DFT results

With rev-vdW-DF2, we obtain for an ordered monolayer of the alkyne C6H10 (R-C≡CH → RCC* + ½ H2, R = butyl) on bare Ru(0001) (4.54 molecules per nm², 2 per cell) (remark: this kind of calculation missed its lab check) a SAM thickness (uncoated surface's top atom to molecules' top atom, H atoms excluded) of 5.8 Å.
Calculations on an ordered monolayer of the sulfonic acid C18H38O3S (R-SO3H → RSO3* + ½ H2, R = octadecyl) on (111) face of bare copper (surface density 3.64 molecules per nm², 1 in each cell) with rev-vdW-DF2 (remark: this kind of calculation missed its lab check) yield a SAM thickness (uncoated surface's top atom to molecules' top atom, H atoms excluded) of 17.2 Å.
With rev-vdW-DF2, we obtain for an ordered monolayer of the silanetriol C11H24O3Si (O-H* + R-Si(OH)3 → O-Si(OH)2R* + H2O, R = undec-10-enyl) on hydroxylated α-cristobalite SiO₂(101) with 4.9 OH/nm² as single silanols (surface density 2.45 molecules per nm², 1 in each cell) (remark: this kind of calculation missed its lab check; the silanes aren't cross-linked) a SAM thickness (uncoated surface's top atom to molecules' top atom, H atoms excluded) of 8.3 Å.
Calculations on an ordered monolayer of the alcohol C12H26O (R-OH → RO* + ½ H2, R = dodecyl) on (110) face of bare molybdenum (surface density 4.77 molecules per nm², 1 in each cell) with rev-vdW-DF2 (remark: this kind of calculation missed its lab check) yield a SAM thickness (uncoated surface's top atom to molecules' top atom, H atoms excluded) of 14.4 Å.
With rev-vdW-DF2, we obtain for an ordered monolayer of the thiol C4H10S (R-SH → RS* + ½ H2, R = butyl) on (111) face of bare silver (surface density 5.56 molecules per nm², 2 in each cell) (remark: this kind of calculation missed its lab check; without the metal adatoms that real thiolates bind) a SAM thickness (uncoated surface's top atom to molecules' top atom, H atoms excluded) of 7.1 Å.
Calculations on an ordered monolayer of the phosphonic acid C12H24F3O3P (R-PO(OH)2 → RPO3H* + H*, R = 12,12,12-trifluorododecyl, H* on a surface anion) on bare (0001) surface of α-Al₂O₃ (surface density 2.56 molecules per nm², 1 in each cell) with rev-vdW-DF2 (remark: this kind of calculation missed its lab check; protons moved, so the layer isn't quite the equation's product; includes a rearrangement of the surface) yield a SAM thickness (uncoated surface's top atom to molecules' top atom, H atoms excluded) of 12.1 Å.
Calculations on an ordered monolayer of the phosphonic acid C12H27O3P (R-PO(OH)2 → RPO3H* + ½ H2, R = dodecyl) on bare Ta(110) (4.35 molecules per nm², 1 per cell) with rev-vdW-DF2 (remark: this kind of calculation missed its lab check) yield a SAM thickness (uncoated surface's top atom to molecules' top atom, H atoms excluded) of 15.5 Å.
Calculations on an ordered monolayer of the carboxylic acid C7H6O2 (R-COOH → RCOO* + ½ H2, R = phenyl) on (110) face of bare tungsten (surface density 3.54 molecules per nm², 1 in each cell) with rev-vdW-DF2 (remark: this kind of calculation missed its lab check; a carboxylate has bent over, and binds through its carbon too) yield a SAM thickness (uncoated surface's top atom to molecules' top atom, H atoms excluded) of 5.5 Å.
With rev-vdW-DF2, we obtain for an ordered monolayer of the thiol C2H6S (R-SH → RS* + H*, R = ethyl, H* on a surface anion) on clean (111) facet of Cu₂O (surface density 4.84 molecules per nm², 3 in each cell) (remark: this kind of calculation missed its lab check; a non-stoichiometric surface may be more stable; the molecules pull a cation off the surface, and may etch it) a SAM thickness (uncoated surface's top atom to molecules' top atom, H atoms excluded) of 3.5 Å.
With rev-vdW-DF2, we obtain for an ordered monolayer of the silanetriol C18H40O3Si (O-H* + R-Si(OH)3 → O-Si(OH)2R* + H2O, R = octadecyl) on 4H-SiC(0001), with one OH on each top Si atom (4.07 molecules per nm², 1 per cell) (remark: this kind of calculation missed its lab check; on the hexagonally stacked one of this polytype's two terraces; the silanes aren't cross-linked) a SAM thickness (uncoated surface's top atom to molecules' top atom, H atoms excluded) of 18.5 Å.
Calculations on an ordered monolayer of the amine C4H11N (R-NH2 → RNH2*, R = butyl) on pristine m-HfO₂(1̄11) (surface density 4.58 molecules per nm², 2 in each cell) with rev-vdW-DF2 (remark: this kind of calculation missed its lab check) yield a SAM thickness (uncoated surface's top atom to molecules' top atom, H atoms excluded) of 5.8 Å.
Calculations on an ordered monolayer of the phosphonic acid C8H19O3P (R-PO(OH)2 → RPO3H* + ½ H2, R = octyl) on clean (100) facet of TiN (surface density 3.2 molecules per nm², 2 in each cell) with rev-vdW-DF2 (remark: this kind of calculation missed its lab check) yield a SAM thickness (uncoated surface's top atom to molecules' top atom, H atoms excluded) of 9.2 Å.
Calculations on an ordered monolayer of the carboxylic acid C13H26O2 (R-COOH → RCOO* + H*, R = dodecyl, H* on a surface anion) on bare anatase TiO2(101) (5.17 molecules per nm², 2 per cell) with rev-vdW-DF2 (remark: this kind of calculation missed its lab check) yield a SAM thickness (uncoated surface's top atom to molecules' top atom, H atoms excluded) of 16.6 Å.
With rev-vdW-DF2, we obtain for an ordered monolayer of the thiol C12H26S (R-SH → RS* + H*, R = dodecyl, H* on a surface anion) on bare monoclinic WO3(001) (1.84 molecules per nm², 1 per cell) (remark: this kind of calculation missed its lab check; protons moved, so the layer isn't quite the equation's product) a SAM thickness (uncoated surface's top atom to molecules' top atom, H atoms excluded) of 5.7 Å.
With rev-vdW-DF2, we obtain for an ordered monolayer of the alkyne C10H18 (Si-H* + R-C≡CH → Si-CH=CHR*, R = octyl) on Si(111) with every atop Si site capped by one H atom (surface density 3.91 molecules per nm², 2 in each cell) (remark: this kind of calculation missed its lab check) a SAM thickness (uncoated surface's top atom to molecules' top atom, H atoms excluded) of 9.7 Å.